Simulation summary

(001)-oriented orthorhombic Gd$_2$Mo$_3$O$_{12}$ surface
functional: r²SCAN
adsorption energy of H on an anion: 0.58 eV

(001)-oriented CrO$_6$Y$_2$ surface in Pnma
functional: r²SCAN
adsorption energy of H on an anion: -0.54 eV

(110)-oriented beta-MnO$_2$ surface, on: anion
functional: r2SCAN+U
adsorption energy of H on an anion: -2.50 eV

(001)-oriented Ba$_3$MoO$_6$ surface in P2$_1$/c, on: anion
functional: r²SCAN
adsorption energy of H on an anion: -0.22 eV

V7SiO20 in P-1, (010) surface, on: anion
functional: r2SCAN+U
adsorption energy of H on an anion: -2.74 eV

(001)-oriented BiLiMo$_6$O$_{24}$Sc$_2$ surface in P2$_1$, on: anion
functional: r²SCAN
adsorption energy of H on an anion: -2.33 eV

(1-24)-oriented Li$_{11}$O$_{16}$Ti$_5$ surface in P-1, on: anion
functional: r²SCAN
adsorption energy of H on an anion: -2.63 eV

NaCa3CeV3O13 in P21, (20-1) surface
functional: r2SCAN+U
adsorption energy of H on an anion: -1.35 eV